First-principles data

clean TiN(100), reaction Ru(tmm)(CO)3 → Ru(tmm)(CO)2* + CO* (Ru(tmm)(CO)3 = tricarbonyl(trimethylenemethane)ruthenium) at a full inhibitor layer of diethyl sulfide (bound by Et2S → C2H5S* + C2H5*; 2.2 per nm²), 1.78 nm² surface unit cell by r2SCAN+rVV10 (remark: an unconfirmed saddle; other bonds change too) -> Bader charge of the reacting Ti atom at the transition state 1.89 e, Bader charge of the reacting Ru atom at the transition state 0.88 e, Bader charge of the reacting C atom at the transition state 0.92 e
amorphous HfO2 with 6.7 OH per nm², full inhibitor layer of 1-octanethiol (bound by OctSH + OH* → C8H17S* + H2O), 1.19 nm² cell, 4.2 molecules per nm² by r2SCAN+rVV10 (remark: one patch of a glass that a learned potential made; the full layer is unfavourable at 200 °C and 100 Pa) -> mean length of the S-Hf bonds to the surface 2.61 Å, mean Bader charge of a molecule's largest adsorbed fragment -0.59 e, change in the cell's dipole moment from the uninhibited surface (positive if its positive end points outward) -0.46 e Å